Computed values

DFT (LDA) run on YAlN2 (P3m1) finished: heat of formation = -1.53 eV atom⁻¹
DFT-r2SCAN run on MgCu2Ge (Fm-3m) finished: heat of formation = 0.00 eV atom⁻¹
DFT (LDA) run on YLu3Ni4Sb4 (P-43m) finished: heat of formation = -0.96 eV atom⁻¹
PET-OMat-S (machine-learned potential) run on TiMoN (I41md) finished: heat of formation = -0.86 eV atom⁻¹
DFT-PBE run on InGaNAs (Pmm2) (remark: doubtful: it includes the strain energy of another functional's geometry) finished: heat of formation = 0.06 eV atom⁻¹
DFT-PBEsol run on TiW7 (Im-3m) finished: heat of formation = -0.07 eV atom⁻¹
DFT-r2SCAN run on Ti2HfC2N (I4mm) finished: heat of formation = -1.34 eV atom⁻¹
DFT-r2SCAN run on NaIn2 (P63/mmc) finished: heat of formation = -0.23 eV atom⁻¹
DFT-PBEsol run on Li4H3I (Pm-3m) finished: heat of formation = -0.34 eV atom⁻¹
PET-MAD-S 1.6 (machine-learned potential) run on ZrTiNb2N4 (I-4m2) finished: heat of formation = -1.53 eV atom⁻¹
RPBE run on Li2CaGeO4 (I-42m) finished: heat of formation = -2.21 eV atom⁻¹
PBEsol+D3 run on Al3SbAs2 (I-4m2) finished: heat of formation = -0.31 eV atom⁻¹